{"compound": "RaHgTe2", "space_group": "I4/mcm", "system": "elements: metals", "method": "r²SCAN+rVV10", "lowest energy change on exchanging the positions of two dissimilar atoms [eV]": 1.93}
{"compound": "BaCo₂Si₂", "space_group": "I4/mmm, tetragonal", "system": "elements: metals", "method": "r2SCAN meta-GGA", "lowest energy change on exchanging the positions of two dissimilar atoms [eV]": 3.17}
{"compound": "AuCrS₂", "space_group": "R3̄m, rhombohedral", "system": "elements: metals", "method": "r²SCAN+rVV10", "lowest energy change on exchanging the positions of two dissimilar atoms [eV]": 3.89}
{"compound": "CsPaAs₂", "space_group": "R3̄m, rhombohedral", "system": "elements: metals", "method": "r²SCAN+rVV10", "lowest energy change on exchanging the positions of two dissimilar atoms [eV]": 5.88}
{"compound": "W3TeS5", "space_group": "C2/m", "system": "elements: metals", "method": "r²SCAN+rVV10", "lowest energy change on exchanging the positions of two dissimilar atoms [eV]": 9.53}
{"compound": "BaThAs2", "space_group": "P63/mmc", "system": "elements: metals", "method": "r2SCAN meta-GGA", "lowest energy change on exchanging the positions of two dissimilar atoms [eV]": 1.66}
{"compound": "Mn2ScTaO6", "space_group": "R3", "method": "r²SCAN+U", "lowest energy change on exchanging the positions of two dissimilar atoms [eV]": 0.27}
{"compound": "Lu3Ni2", "space_group": "C2/m", "system": "elements: metals", "method": "r2SCAN meta-GGA", "remark": "another defect is cheaper", "lowest energy change on exchanging the positions of two dissimilar atoms [eV]": 1.97}
{"compound": "Heusler Co₂NbAl", "system": "elements: metals", "method": "r2SCAN meta-GGA", "lowest energy change on exchanging the positions of two dissimilar atoms [eV]": 1.97}
{"compound": "Ba₂PtSe", "space_group": "R3̄m, rhombohedral", "system": "elements: metals", "method": "r2SCAN meta-GGA", "lowest energy change on exchanging the positions of two dissimilar atoms [eV]": 6.91}
{"compound": "YGe₃", "space_group": "Cmcm, orthorhombic", "method": "r2SCAN meta-GGA", "lowest energy change on exchanging the positions of two dissimilar atoms [eV]": 2.79}
{"compound": "CaCoSi", "space_group": "P4/nmm, tetragonal", "system": "elements: metals", "method": "r2SCAN meta-GGA", "lowest energy change on exchanging the positions of two dissimilar atoms [eV]": 2.69}
{"compound": "RaCu₂GeSe₂S₂", "space_group": "P3₁21, trigonal", "system": "elements: metals", "method": "r2SCAN meta-GGA", "remark": "another defect is cheaper", "lowest energy change on exchanging the positions of two dissimilar atoms [eV]": 2.15}
{"compound": "ZnTi₄N₃", "space_group": "P6₃/mmc, hexagonal", "method": "r2SCAN meta-GGA", "lowest energy change on exchanging the positions of two dissimilar atoms [eV]": 2.67}
{"compound": "BaTmCuS₃", "space_group": "Pnma, orthorhombic", "method": "r2SCAN meta-GGA", "remark": "another defect is cheaper", "lowest energy change on exchanging the positions of two dissimilar atoms [eV]": 2.20}
{"compound": "TiCoGe", "space_group": "F4̄3m, cubic", "system": "elements: metals", "method": "r2SCAN meta-GGA", "lowest energy change on exchanging the positions of two dissimilar atoms [eV]": 0.76}
{"compound": "Cs2Cu2ThS4", "space_group": "Pnnm", "method": "HSE06 hybrid DFT", "lowest energy change on exchanging the positions of two dissimilar atoms [eV]": 1.45}
{"compound": "Ga2AlP3", "space_group": "Cc", "system": "elements: metals", "method": "r2SCAN meta-GGA", "lowest energy change on exchanging the positions of two dissimilar atoms [eV]": -0.01}
{"compound": "W2TeS3", "space_group": "P63/mmc", "system": "elements: metals", "method": "r²SCAN+rVV10", "lowest energy change on exchanging the positions of two dissimilar atoms [eV]": 8.80}
{"compound": "YCo₂B₄", "space_group": "Immm, orthorhombic", "system": "elements: metals", "method": "r2SCAN meta-GGA", "remark": "another defect is cheaper", "lowest energy change on exchanging the positions of two dissimilar atoms [eV]": 2.25}
{"compound": "AlB₃C₃", "space_group": "P6₃22, hexagonal", "system": "elements: metals", "method": "r2SCAN meta-GGA", "lowest energy change on exchanging the positions of two dissimilar atoms [eV]": 1.85}
{"compound": "Sr₅Mg₂₄Ge₁₈", "space_group": "Cmmm, orthorhombic", "system": "elements: metals", "method": "DFT-LDA", "lowest energy change on exchanging the positions of two dissimilar atoms [eV]": 1.87}
{"compound": "Mn2Fe3Si5", "space_group": "P4/mnc", "system": "elements: metals", "method": "r2SCAN meta-GGA", "lowest energy change on exchanging the positions of two dissimilar atoms [eV]": 0.44}
{"compound": "RbRhTe₂", "space_group": "R3̄m, rhombohedral", "system": "elements: metals", "method": "r2SCAN meta-GGA", "lowest energy change on exchanging the positions of two dissimilar atoms [eV]": 2.19}
{"compound": "Mg38GeO40", "space_group": "I4/m", "system": "elements: metals", "method": "HSE06 hybrid DFT", "lowest energy change on exchanging the positions of two dissimilar atoms [eV]": 0.74}
{"compound": "Ti₆Ge₅", "space_group": "Ibam, orthorhombic", "method": "r2SCAN meta-GGA", "lowest energy change on exchanging the positions of two dissimilar atoms [eV]": 3.64}
{"compound": "CaBe₂As₂", "space_group": "Pnma, orthorhombic", "method": "r²SCAN+rVV10", "lowest energy change on exchanging the positions of two dissimilar atoms [eV]": 4.08}
{"compound": "Mn9Rh2Te9", "space_group": "P-3", "system": "elements: metals", "method": "r2SCAN meta-GGA", "remark": "another defect is cheaper", "lowest energy change on exchanging the positions of two dissimilar atoms [eV]": 0.98}
{"compound": "LaCu₅Sn", "space_group": "Pnma, orthorhombic", "method": "r2SCAN meta-GGA", "lowest energy change on exchanging the positions of two dissimilar atoms [eV]": 1.08}
{"compound": "Co₂MoAl", "space_group": "Fm3̄m, cubic", "system": "elements: metals", "method": "r2SCAN meta-GGA", "lowest energy change on exchanging the positions of two dissimilar atoms [eV]": 0.20}
{"compound": "Y₃Pd₂", "space_group": "R3̄, rhombohedral", "system": "elements: metals", "method": "r2SCAN meta-GGA", "remark": "another defect is cheaper", "lowest energy change on exchanging the positions of two dissimilar atoms [eV]": 1.65}
{"compound": "ZrGe2", "space_group": "Fddd", "system": "elements: metals", "method": "r2SCAN meta-GGA", "lowest energy change on exchanging the positions of two dissimilar atoms [eV]": 3.12}